Computed values

When a surface Cu atom (bonded to 9 Cu, and to Si of the adsorbate; level with the adsorbate-free surface's top heavy atom; Cu-Cu 2.50 to 2.54 Å, Cu-adsorbate Si 2.78 Å) beside intact adsorbed SiCl2 on bare Cu(111) (coverage 1.14 per nm²) is calculated with PBEsol ΔSCF on r2SCAN+rVV10 geometries (remark: its lab check passed, but had no case like this; at best metastable, as a reacted form is lower), the Cu 2p3/2 core-electron binding energy (CEBE) from EF on a scale anchored to one measured line is 932.58 eV and the ΔEB(Cu 2p3/2) relative to the substrate line is -0.23 eV.